Calculated properties

According to HSE06-D3(BJ)//r2SCAN+rVV10, the reaction C8H18O3P* + H2 → OctPO3H2 + H* at a full inhibitor layer of octylphosphonic acid (bound by OctPO3H2 + NH2* → PC8H18O3* + NH3; 4.3 per nm²) on amorphous Si$_{3}$N$_{4}$ with surface densities of 4.3 NH$_{2}$ and 4.3 NH per nm² (supercell area of 1.16 nm²) (remark: r2SCAN+rVV10 missed its lab check on layers' densities and losses; its edge-sharing tetrahedra may be unusually reactive; one patch of a glass that a learned potential made; the slab has a lower form) has a saddle-point energy relative to the isolated reactants of 2.62 eV, a highest barrier measured from an on-path minimum of 2.35 eV, an energy of the adsorbed products relative to the separated reactants of 1.01 eV, a reaction energy to the fully separated products, referenced to the separated reactants of 3.20 eV and a by-product desorption energy of 2.19 eV.
At the r2SCAN+rVV10 level, the reaction [CH3S]* + MoO2Cl2 → Cl* + [CH3S]MoO2Cl at a full inhibitor layer of methanethiol (bound by MeSH → CH3S* + ½ H2; 6.2 per nm²) on clean (100)-oriented TiN surface (supercell area of 1.78 nm²) (remark: not checked against measurements; other bonds change too) shows an energy of the adsorbed products relative to the separated reactants of -0.46 eV and a reaction energy to the fully separated products, referenced to the separated reactants of 0.20 eV.
According to RPBE//r2SCAN+rVV10, the reaction C2H5S2* → C2H4S + SH* at a full inhibitor layer of 1,2-ethanedithiol (bound by ethanedithiol → C2H5S2* + ½ H2; 6.1 per nm²) on clean copper (111) surface (supercell area of 1.48 nm²) (remark: r2SCAN+rVV10 missed its lab check on layers' densities and losses) has a ΔE$_{rxn}$ (adsorbed products) of 0.95 eV, a reaction energy with products at infinite separation of 0.23 eV and a by-product desorption energy of -0.72 eV.
According to rev-vdW-DF2//r2SCAN+rVV10, the reaction O-H* + MoCl5 → O-MoCl4* + HCl at a full inhibitor layer of (dimethylamino)trimethylsilane (bound by SiMe3(NMe2) + H* → SiC3H9* + C2H7N; 3.4 per nm²), less one molecule per cell, on Si(100)-(2×1):OH,H (one pair per dimer, OH confined to one side of the dimer row) (supercell area of 1.18 nm²) (remark: not checked against measurements; its electronic state is in doubt) has a saddle-point energy relative to the isolated reactants of 0.37 eV and a shift of the transition-state energy by the inhibitor, inhibited less uninhibited surface, each at its best site of 1.20 eV.